First-principles data

Q: What does r²SCAN+rVV10 give for the band of the bend of OH bonded to Si (the 3rd highest in wavenumber of 3 such; 4 modes per cell) at the reacting site before the step O-H* + SiMe3Cl → O-SiMe3* + HCl on amorphous SiO<sub>2</sub> with 4.1 OH/nm² (cell covering 1.5 square nanometres) (remark: one small patch, and a learned potential made the glass)?
A: The participation of the named motion in the band is 63 %.

Q: What does HSE06-D3(BJ)//r²SCAN+rVV10 give for an inhibitor layer of CF3C2H4SH (bound by CF3C2H4SH + OH* → C3H4SF3* + H2O) on amorphous Al<sub>2</sub>O<sub>3</sub> with 7.2 OH/nm² (cell footprint 1.11 nm²) (remark: r2SCAN+rVV10 missed its lab check on layers' densities and losses; one patch of a glass that a learned potential made; the slab has a lower form)?
A: The incremental reaction energy per molecule from 0 to 0.9 molecules per nm² is -0.19 eV and the incremental reaction energy per molecule from 0.9 to 1.8 molecules per nm² is -0.21 eV.

Q: What does transition-state theory on optB88-vdW//r²SCAN+rVV10 give for the reaction SiH(NMe2)3 → Si(NMe2)3* + H* (SiH(NMe2)3 = tris(dimethylamino)silane) at a full inhibitor layer of (dimethylamino)trimethylsilane (bound by SiMe3(NMe2) → SiC5H14N* + ½ H2; 1.9 per nm²) on clean (0001) facet of Ru (surface cell area 1.57 nm², p = 10 Pa) (remark: not checked against measurements; from a constrained structure, not a true saddle; the inhibitors move aside, over an unknown barrier; the top may be a constrained point on the way into the layer; with estimated vibrations)?
A: The log10 of the net turnover frequency in s⁻¹ at 150 °C, neglecting competing reactions is -1.3, the log10 of the net turnover frequency in s⁻¹ at 250 °C, neglecting competing reactions is -1.5 and the log10 of the net turnover frequency in s⁻¹ at 350 °C, neglecting competing reactions is -1.7.

Q: What does r2SCAN give for an In atom (bonded to 5 O; 3.89 Å from the defect) at an O vacancy holding one H (charge +1; as H on metal; the missing O was bonded to 1 In, 1 Ga and 1 Zn; nearest metals Zn at 1.9 Å, Ga at 2.0 Å, In at 2.2 Å, Ga at 2.6 Å and Ga at 2.9 Å) in non-crystalline InGaZnO<sub>4</sub> (remark: such values missed their lab check, which had only other elements; a learned potential made the glass)?
A: The C_Q (e²qQ/h) of ¹¹⁵In is 306 MHz and the EFG asymmetry parameter η is 0.35.

Task: estimate the r²SCAN on HSE06 geometries result for a P dopant on an O site in baddeleyite-type HfO<sub>2</sub> (charge +2, spin 1/2, on the O site with 3 Hf at a mean 2.08 Å, about C1 symmetry, nucleus: O with 4 Hf at 2.04 to 2.27 Å, 2.55 Å from the atom with the most spin) (remark: this charge is never the stable one; in a test radical the isotropic part was over 25% off the all-electron value).
Answer: a<sub>iso</sub>(¹⁷O) -13.1 MHz and b(¹⁷O) in A∥ = a + 2b -3.65 MHz

Q: What does HSE06-D3//r²SCAN+rVV10 give for AsH<sub>3</sub> adsorbed on clean Si(100)-(2×2), primitive cell, buckled dimers (molecular adsorption, coverage 0.85 nm⁻²) (remark: the same calculation in r2SCAN+rVV10 missed its lab check; at best metastable, as a reacted form is lower in r2SCAN+rVV10)?
A: The ΔE<sub>ads</sub> (negative means binding) is -1.19 eV.